Calculated properties

Compound, System, Method, Remark, Result
hexagonal boron nitride, "substitutional Si impurity at the B site complexed with a missing B atom (Si_B–v_B), at the measured lattice, charge -1, spin 1/2, about C1 symmetry, nucleus: N with 3 B at 1.44 to 1.47 Å, 2.44 Å from the atom with the most spin", HSE06 hybrid DFT, -, isotropic ¹⁴N hyperfine coupling a 11.1 MHz; axial ¹⁴N hyperfine coupling b (A∥ = a + 2b) 1.86 MHz; quadrupole coupling eQVzz/h of ¹⁴N -0.17 MHz; field-gradient asymmetry η 0.71; net spin on the atom (in its Voronoi cell) 0.029 electrons; net s spin on the atom (in its PAW sphere) 0.004 electrons
w-aluminum nitride, "substitutional Ca impurity at the Al site complexed with a substitutional Zr impurity at the Al site (Ca_Al–Zr_Al), charge +1, spin 1/2, about C1 symmetry, nucleus: N with 4 Al at 1.85 to 1.90 Å, 2.76 Å from the atom with the most spin", DD-PBE0 on HSE06 geometries, -, isotropic ¹⁴N hyperfine coupling a 4.30 MHz; axial ¹⁴N hyperfine coupling b (A∥ = a + 2b) 3.86 MHz; quadrupole coupling eQVzz/h of ¹⁴N -0.07 MHz; net spin on the atom (in its Voronoi cell) 0.067 electrons
wurtzite gallium nitride, "substitutional Pd impurity at the Ga site (Pd_Ga), charge +1, spin 1, about C3v symmetry, nucleus: N with 4 Ga at 1.93 to 1.95 Å, 4.92 Å from the atom with the most spin, mean of 6 alike", r2SCAN on HSE06 geometries, in a test radical the isotropic part was over 25% off the all-electron value, isotropic ¹⁴N hyperfine coupling a 1.98 MHz; axial ¹⁴N hyperfine coupling b (A∥ = a + 2b) 0.67 MHz